DFT results

With r2SCAN meta-GGA, we obtain for the (010) surface of Ta2WMoSi8 (Cmm2) (8.0 Å film) a near-Fermi-level density of states (DOS, window half-width ≈ 0.2 eV) of 0.426 states/eV per atom.
Calculations on the (110) surface of GdC2 (I4/mmm) (13.0 Å film) with DFT (PBEsol) (remark: not the ground state) yield a near-Fermi-level density of states (DOS, window half-width ≈ 0.2 eV) of 0.347 states/eV per atom, a spin polarization near EF of -30.26 % and a largest on-site spin moment of 6.745 μ_B.
Calculations on the monoclinic Ti5ZrN6(100) surface (C2/m) (thickness t = 19.5 Å) with DFT (PBE) yield a near-Fermi-level density of states (DOS, window half-width ≈ 0.2 eV) of 0.458 states/eV per atom.
With PW91, we obtain for the (110) surface of orthorhombic scandium monogermanide (ScGe) (Cmcm) (thickness t = 11.1 Å) a near-Fermi-level density of states (DOS, window half-width ≈ 0.2 eV) of 0.566 states/eV per atom.
Calculations on a thin (100)-oriented layer of Ni3CoSi4 (film thickness ~8 Å, plane indexed on the ordered lattice) with MS2 yield a near-Fermi-level density of states (DOS, window half-width ≈ 0.2 eV) of 0.430 states/eV per atom.
Calculations on the cubic AuCo3(111) surface (Pm-3m) (thickness t = 4.2 Å) with DFT (PBEsol) (remark: doubtful) yield a near-Fermi-level density of states (DOS, window half-width ≈ 0.2 eV) of 0.673 states/eV per atom and a spin polarization near EF of -42.20 %.
Calculations on the cubic AlOs2Ta(110) surface (Fm-3m) (thickness t = 6.5 Å) with DFT (PBE) yield a near-Fermi-level density of states (DOS, window half-width ≈ 0.2 eV) of 0.819 states/eV per atom.
With DFT (PBE), we obtain for the orthorhombic GeSi4C(010) surface (Imm2) (thickness t = 7.3 Å) a near-Fermi-level density of states (DOS, window half-width ≈ 0.2 eV) of 0.194 states/eV per atom.
Calculations on the C14 YMg2(10-10) surface (thickness t = 10.4 Å) with r2SCAN meta-GGA yield a near-Fermi-level density of states (DOS, window half-width ≈ 0.2 eV) of 0.980 states/eV per atom.
Calculations on CoPd5I2 (I4/mmm) with r2SCAN meta-GGA yield a near-Fermi-level density of states (DOS, window half-width ≈ 0.2 eV) of 0.955 states/eV per atom, a spin polarization near EF of -51.48 % and a largest on-site spin moment of 2.549 μ_B.
With SCAN, we obtain for trigonal Ti2HfN3 (P-3m1) a near-Fermi-level density of states (DOS, window half-width ≈ 0.2 eV) of 0.338 states/eV per atom.
With DFT (PBEsol), we obtain for tetragonal YGdN2 (P4/mmm) a near-Fermi-level density of states (DOS, window half-width ≈ 0.2 eV) of 0.040 states/eV per atom, a spin polarization near EF of 62.48 % and a largest on-site spin moment of 6.786 μ_B.
Calculations on the (100) surface of Ru2Cu3Al5 (C2/m) (12.1 Å film) with DFT (PBEsol) yield a near-Fermi-level density of states (DOS, window half-width ≈ 0.2 eV) of 0.446 states/eV per atom.
Calculations on tetragonal ordered Hf0.5Zr0.5N (I4_1/amd) with vdW-DF-cx yield a near-Fermi-level density of states (DOS, window half-width ≈ 0.2 eV) of 0.292 states/eV per atom.
Calculations on the rhombohedral CdSnTe2(11-20) surface (R-3m) (thickness t = 6.5 Å) with DFT (PBE) yield a near-Fermi-level density of states (DOS, window half-width ≈ 0.2 eV) of 0.330 states/eV per atom.
With revPBE, we obtain for the hexagonal CoRh(11-20) surface (P-6m2) (thickness t = 8.0 Å) a near-Fermi-level density of states (DOS, window half-width ≈ 0.2 eV) of 1.340 states/eV per atom, a spin polarization near EF of -34.30 % and a largest on-site spin moment of 2.118 μ_B.